Calculated properties

Within DD-r2SCANH with spin-orbit coupling, ordered In$_{0.5}$Ga$_{0.5}$AlO$_3$ (Cm) is found to have a calculated bandgap of 6.12 eV. Rb$_2$MgCl$_4$ (I4/mmm) was studied in HSE06 hybrid DFT, where its calculated smallest direct gap equals 6.58 eV. zircon-type LuVO$_4$ was studied in r2SCAN meta-GGA, where its mass per unit volume equals 6.30 g cm⁻³, its formation energy ΔE$_{cp}$ relative to the most competing phases equals -196 meV atom⁻¹ and its cohesive energy of the solid equals 6.64 eV per atom. In the lab, LuVO4 (I41/amd) shows a density of 6.266 g/cm³ (zircon-type, single crystal, 296 K, X-ray density, single-crystal X-ray diffraction). Within r2SCAN meta-GGA, the (100) facet of ramsdellite TiO$_2$ is found to have a surface formation energy of 0.65 J/m^2. As measured, TiO2 (rutile, P42/mnm) has a mean surface energy of 2.2 J/m² (surface enthalpy). MgCu$_4$In (F$\bar{4}$3m) was studied in r2SCAN meta-GGA, where its mean E$_{vac}$ for a set of vacancies equals 1.17 eV. Within r2SCAN meta-GGA, LiPd$_2$Bi (Fm$\bar{3}$m) is found to have an enthalpy of formation of -0.42 eV per atom. BaZnO$_2$ (P3$_1$21) was studied in r2SCAN meta-GGA, where its energy of the next band above the CBM at the same k-point, relative to the CBM equals 1.59 eV, its smallest separation ΔE$_{min}$ to the next band for near-edge hole states equals 0.00 eV, its minimum eigenvalue of the hole effective-mass tensor equals 3.87 m0, its effective hole mass m$_h$* along the direction of largest mass equals 4.43 m0, its magnitude of the exchange splitting of the valence band edge equals 0.00 eV and its vertical energy spacing from the valence band edge to the next band below equals 0.08 eV. The (111) facet of Ag (Fm$\bar{3}$m) was studied in r2SCAN meta-GGA (remark: on (111)), where its DFT-r2SCAN reaction barrier for H$_2$ dissociation starting from the free molecule and clean surface equals 1.145 eV, its E$_{FS}$(H$_2$ dissociation, adjacent fragments, r²SCAN) equals 0.69 eV and its energy of the H$_2$ dissociation transition state with the r2SCAN functional equals 1.14 eV. La3Au3Sb4 (I-43d) was studied in the study of doping limits (r2SCAN, against HSE06's band edges), where its depth of the n-type pinning level below the bottom of the conduction band equals -0.28 eV and its E$_F$ − E$_V$ at the p-type doping limit equals -0.36 eV. The (110) surface of Mo2NiSb (C2/m) was studied in r2SCAN meta-GGA, where its oxygen adsorption energy calculated with the r²SCAN functional equals -0.78 eV. Cu$_3$Ru$_4$O$_{12}$ (Im$\bar{3}$) was studied in r2SCAN meta-GGA, where its magnetization M equals 0.37 Bohr magnetons per atom. Within r2SCAN meta-GGA, a dilute Pd solute in ε-Co (P4$_1$32) is found to have a ΔH$_{sol}$(Pd on Co site) of 0.08 eV, a solution energy of Pd on the Co site at saturation of 0.12 eV and a Pd_Co defect relaxation volume ΔV$_{rel}$ of 5.0 Å^3. Bi$_3$InS$_6$ (P2$_1$/m) was studied in optB86b-vdW, where its enthalpy of formation equals -0.44 eV per atom. Within HSE06 hybrid DFT, KMg4Al9Si9O36 (P1) is found to have a calculated smallest direct gap of 5.82 eV. Within r2SCAN+rVV10, the (010) surface of CaB2C6 (Fmm2) (remark: may be polar) is found to have a surface formation energy of 1.10 J/m^2. Within r2SCAN meta-GGA, BaAg$_3$Ga$_2$ (P6/mmm) is found to have a mass per unit volume of 7.53 g cm⁻³, a formation energy ΔE$_{cp}$ relative to the most competing phases of 89 meV atom⁻¹, a cohesive energy of the solid of 2.93 eV per atom and a DOS at the Fermi level of 0.63 per eV per atom.